DFT results

MoLa2O6 (116) (I41/acd, #142) by r2SCAN+rVV10 -> specific surface energy 0.76 J/m²
GaCo5Mn6 (010) (Cmmm, #65) by r²SCAN -> specific surface energy 2.02 J/m²
copper iron tin selenide (001) (I-42m, #121) by r²SCAN (remark: may be polar) -> specific surface energy 0.83 J/m²
AgNb15B16 (001) (Cmm2, #35) by r²SCAN -> specific surface energy 2.83 J/m²